Simulation summary

Within GGA-PBEsol, a (010)-oriented Co3 Ir1 Ru1 surface (Imm2, no. 44) (t_film = 5.3 Å) is found to have an average nearest-neighbor distance ⟨d_NN⟩ of 2.469 Å, a vertical distance between the film's topmost and bottommost nuclei of 3.530 Å and a minimum interatomic distance of 2.442 Å.
Within HSE06, a (100)-oriented Ag1 Sc1 Sr1 Te3 surface (P2₁/m, no. 11) (t_film = 16.2 Å) is found to have an average nearest-neighbor distance ⟨d_NN⟩ of 2.883 Å, a vertical distance between the film's topmost and bottommost nuclei of 15.82 Å and a minimum interatomic distance of 2.688 Å.
Within GGA-PBEsol, a (100)-oriented film of Cu1 O6 Rh1 Sr2 (thickness ≈ 10 Å, C substituted for the outermost O) is found to have an average nearest-neighbor distance ⟨d_NN⟩ of 1.986 Å, a thickness between the outermost atoms of 11.17 Å and a distance from a substituted site to the nearest host atom in the film of 1.650 Å.
a (010)-oriented Cs2 K2 O4 Os1 surface (C2/m, no. 12) (t_film = 6.4 Å) was studied in HSE06, where its average nearest-neighbor distance ⟨d_NN⟩ equals 2.272 Å, its vertical distance between the film's topmost and bottommost nuclei equals 4.782 Å and its minimum interatomic distance equals 1.842 Å.
Within r²SCAN, a (010)-oriented B1 Ba2 Ge2 Ir2 surface (C2/m, no. 12) (t_film = 4.3 Å) is found to have an average nearest-neighbor distance ⟨d_NN⟩ of 2.366 Å, a vertical distance between the film's topmost and bottommost nuclei of 2.653 Å and a minimum interatomic distance of 1.928 Å.
A 2D sheet of Al2 Br3 P3 Si2 (P31m, no. 157) (4-layer slab) was studied in r2SCAN+D3(BJ), where its average nearest-neighbor distance ⟨d_NN⟩ equals 2.232 Å, its thickness between the outermost atoms equals 25.88 Å and its mean spacing of neighbouring layers equals 7.328 Å.
Within r²SCAN, the (010) surface of NbW2Mo (Immm) (6.7 Å film) is found to have an average nearest-neighbor distance ⟨d_NN⟩ of 2.709 Å, a vertical distance between the film's topmost and bottommost nuclei of 4.543 Å and a minimum interatomic distance of 2.671 Å.
a (100)-oriented B2 C1 Ni1 Rh1 Y1 surface (I-4m2, no. 119) (t_film = 5.4 Å) was studied in r²SCAN, where its average nearest-neighbor distance ⟨d_NN⟩ equals 1.857 Å, its vertical distance between the film's topmost and bottommost nuclei equals 3.703 Å and its minimum interatomic distance equals 1.444 Å.
a (010)-oriented Ba1 Fe1 O5 Sr2 surface (Immm, no. 71) (t_film = 11.7 Å) was studied in r²SCAN, where its average nearest-neighbor distance ⟨d_NN⟩ equals 2.127 Å, its vertical distance between the film's topmost and bottommost nuclei equals 11.21 Å and its minimum interatomic distance equals 1.775 Å.
a (010)-oriented Al4 Au1 Pd1 Y2 surface (Amm2, no. 38) (t_film = 4.3 Å) was studied in r²SCAN, where its average nearest-neighbor distance ⟨d_NN⟩ equals 2.684 Å, its vertical distance between the film's topmost and bottommost nuclei equals 2.367 Å and its minimum interatomic distance equals 2.573 Å.
a (11-20)-oriented C3 Nb3 Zr1 surface (R3m, no. 160) (t_film = 7.9 Å) was studied in r²SCAN, where its average nearest-neighbor distance ⟨d_NN⟩ equals 2.116 Å, its vertical distance between the film's topmost and bottommost nuclei equals 6.705 Å and its minimum interatomic distance equals 1.997 Å.
a (11-20)-oriented Ag2 In2 Mg1 Sr1 surface (P-3m1, no. 164) (t_film = 9.4 Å) was studied in r²SCAN, where its average nearest-neighbor distance ⟨d_NN⟩ equals 2.926 Å, its vertical distance between the film's topmost and bottommost nuclei equals 7.523 Å and its minimum interatomic distance equals 2.751 Å.
A (11-20) film of BaSrF2 (about 9 Å thick (on the ordered crystal's own axes), with Ca for the outermost Ba) was studied in GGA-PBEsol, where its average nearest-neighbor distance ⟨d_NN⟩ equals 2.337 Å, its thickness between the outermost atoms equals 6.567 Å and its distance from a substituted site to the nearest host atom in the film equals 2.236 Å.
Within HSE06+D3, a 2D sheet of As1 Cl1 Se1 (P2₁/m, no. 11) (2-layer slab) is found to have an average nearest-neighbor distance ⟨d_NN⟩ of 2.520 Å, a thickness between the outermost atoms of 9.653 Å and a mean spacing of neighbouring layers of 6.313 Å.
Within r²SCAN, a (100)-oriented Ba1 P2 Sr1 Zn1 surface (Cmc2₁, no. 36) (t_film = 4.2 Å) is found to have an average nearest-neighbor distance ⟨d_NN⟩ of 2.595 Å, a vertical distance between the film's topmost and bottommost nuclei of 6.308 Å and a minimum interatomic distance of 2.345 Å.
a (11-20)-oriented Ba1 La1 Si2 Zn2 surface (P-3m1, no. 164) (t_film = 8.5 Å) was studied in r²SCAN, where its average nearest-neighbor distance ⟨d_NN⟩ equals 2.653 Å, its vertical distance between the film's topmost and bottommost nuclei equals 6.933 Å and its minimum interatomic distance equals 2.327 Å.
A (100)-oriented film of Ag1 O4 V1 Zn1 (thickness ≈ 8 Å, S substituted for the outermost O) was studied in GGA-PBEsol, where its average nearest-neighbor distance ⟨d_NN⟩ equals 1.900 Å, its thickness between the outermost atoms equals 8.116 Å and its distance from a substituted site to the nearest host atom in the film equals 2.122 Å.
a (11-20)-oriented Au1 C2 Cr4 Ga1 surface (P-6m2, no. 187) (t_film = 4.3 Å) was studied in GGA-PBEsol, where its average nearest-neighbor distance ⟨d_NN⟩ equals 2.054 Å, its vertical distance between the film's topmost and bottommost nuclei equals 3.073 Å and its minimum interatomic distance equals 1.852 Å.
a (010)-oriented ordered Cd₀.₅Zn₀.₅S surface (Cm, no. 8) (t_film = 9.8 Å) was studied in HSE06, where its average nearest-neighbor distance ⟨d_NN⟩ equals 2.362 Å, its vertical distance between the film's topmost and bottommost nuclei equals 8.360 Å and its minimum interatomic distance equals 2.262 Å.
a (100)-oriented Co1 O6 Pt1 Sr2 surface (I4/m, no. 87) (t_film = 7.9 Å) was studied in GGA-PBEsol, where its average nearest-neighbor distance ⟨d_NN⟩ equals 1.994 Å, its vertical distance between the film's topmost and bottommost nuclei equals 7.514 Å and its minimum interatomic distance equals 1.666 Å.
Within r²SCAN, a (10-10)-oriented Nb1 Ta6 surface (R-3, no. 148) (t_film = 10.6 Å) is found to have an average nearest-neighbor distance ⟨d_NN⟩ of 2.765 Å, a vertical distance between the film's topmost and bottommost nuclei of 9.736 Å and a minimum interatomic distance of 2.667 Å.
Within GGA-PBEsol, the (010) surface of Cu2SiTe3 (Cc) (18.7 Å film) is found to have an average nearest-neighbor distance ⟨d_NN⟩ of 2.519 Å, a vertical distance between the film's topmost and bottommost nuclei of 17.01 Å and a minimum interatomic distance of 2.476 Å.
a (0001)-oriented As3 Ba1 Mn3 surface (P6₃/m, no. 176) (t_film = 4.1 Å) was studied in GGA-PBEsol, where its average nearest-neighbor distance ⟨d_NN⟩ equals 2.425 Å, its vertical distance between the film's topmost and bottommost nuclei equals 2.239 Å and its minimum interatomic distance equals 2.271 Å.
a (11-20)-oriented Be1 Cd2 S4 Zn1 surface (R3m, no. 160) (t_film = 7.7 Å) was studied in HSE06, where its average nearest-neighbor distance ⟨d_NN⟩ equals 2.279 Å, its vertical distance between the film's topmost and bottommost nuclei equals 6.687 Å and its minimum interatomic distance equals 2.023 Å.